DFT results

A neutral Sb vacancy in FrNa2SbS4 in I-42m (32-atom cell, from the pure elements) was studied in HSE06 (remark: doubtful: it includes the strain energy of another functional's geometry), where its formation energy equals 4.51 eV.
Arsenic-site selenium in a sheet of AsP₃ (on 1 of 12 sublattice sites) was studied in r2SCAN, where its substitution energy equals 0.86 eV.
Sb substituting for Ca in Ca2Ga2O5 in Ima2 (1 in 8) was studied in r2SCAN, where its lattice constant a equals 14.95 Å, its lattice constant b equals 5.579 Å, its lattice constant c equals 5.392 Å, its mean distance from the doped site to its 7 nearest neighbours equals 2.472 Å and its change in volume per atom equals 3.422 %.
The (100) surface of Mg2Sn5 in P4/mbm (15.6 Å film) was studied in WC (remark: doubtful: it includes the strain energy of another functional's geometry), where its surface energy equals 0.60 J/m².
Y6PbGeC2 in Fm-3m was studied in WC, where its density of states within about 0.4 eV of the Fermi level equals 0.430 states/eV per atom and its energy of mixing from Y3GeC and Y3PbC in the Pm-3m structure equals 5.337 meV/atom.
BaSr2CaMg4Co4Ga8 in I4/mmm was studied in r²SCAN+rVV10 (remark: doubtful: it includes the strain energy of another functional's geometry), where its energy of mixing from BaSrMg2Co2Ga4 and SrCaMg2Co2Ga4 in the P4/mmm structure equals 1.867 meV/atom.
Within LAK, Cl₄HgIn₂Pb in C2/m, No. 12 is found to have a calculated band gap of 1.54 eV.
Within PBEsol, an Ag₃InMg₂(0 1 0) slab in Cmmm, No. 65 (13.9 Å thick film) is found to have a work function of 4.23 eV.
Au₆GeSiY₄ in Fmm2, No. 42 was studied in r2SCAN, where its formation energy equals -0.89 eV per atom.
Within r²SCAN+rVV10, a sheet of Cl₂PtTe in P1̄, No. 2 (2 layers thick) is found to have a mean distance to the nearest neighbour of 2.454 Å, a height between the outermost atoms of 13.85 Å and a mean spacing of the layers of 7.412 Å.
A sheet of Sn2S3 was studied in WC, where its ionization energy equals 5.67 eV.
Within r2SCAN, an AgAu₄Ga₂La(112̄0) slab in R3̄m, No. 166 (11.1 Å thick film) is found to have a mean distance to the nearest neighbour of 2.713 Å, a distance between the film's outermost nuclei of 8.963 Å and a shortest distance between two atoms of 2.583 Å.